First-principles data

[MACE-MPA-0 (machine-learned potential)] InAl3As4 (Amm2), neutral In-on-As antisite (next to 4 Al), 32-atom cell, from the pure elements: defect formation energy = 2.19 eV